Computed values

a slab model of the orthorhombic Pca21 Hf0.5Zr0.5O2 (001) surface (free-standing, 12 cation layers) (polar axis: c, ordering: alternate Hf/Zr planes, supercell: 1×2, O²⁻ transferred from negative to positive face: 1 per 53 Å²) was studied in r2SCAN+rVV10 (remark: not checked against measurements), where its mean cation Bader charge in cation layer 1 (counted from the polarization's positive face) equals 2.58 e, its mean cation Bader charge in cation layer 2 (counted from the polarization's positive face) equals 2.66 e, its mean cation Bader charge in cation layer 3 (counted from the polarization's positive face) equals 2.67 e, its mean cation Bader charge in cation layer 4 (counted from the polarization's positive face) equals 2.67 e, its mean cation Bader charge in cation layer 5 (counted from the polarization's positive face) equals 2.67 e and its mean cation Bader charge in cation layer 6 (counted from the polarization's positive face) equals 2.67 e.
Within r2SCAN+rVV10, a free-standing (100) film of 6 cation layers cut from antipolar orthorhombic (Pbca) HfO2 (indexed on a 10.0 × 5.2 × 5.0 Å cell, in-plane lattice relaxed, with areas as cut, bare) (remark: not checked against measurements) is found to have a mean cation Bader charge in cation layer 1 (counted from the surface, mean of both faces) of 2.57 e, a mean cation Bader charge in cation layer 2 (counted from the surface, mean of both faces) of 2.65 e and a mean cation Bader charge in cation layer 3 (counted from the surface, mean of both faces) of 2.66 e.
Within r2SCAN+rVV10, a slab model of the orthorhombic Pca21 ZrO2 (010) surface (free-standing, 5 cation layers) (bulk P ∥ c, clean slab) (remark: not checked against measurements; it may have no barrier to the lower form; only metastable) is found to have a mean cation Bader charge in cation layer 1 (counted from the face with the higher vacuum level) of 2.61 e, a mean cation Bader charge in cation layer 2 (counted from the face with the higher vacuum level) of 2.66 e, a mean cation Bader charge in cation layer 3 (counted from the face with the higher vacuum level) of 2.67 e, a mean cation Bader charge in cation layer 4 (counted from the face with the higher vacuum level) of 2.67 e and a mean cation Bader charge in cation layer 5 (counted from the face with the higher vacuum level) of 2.60 e.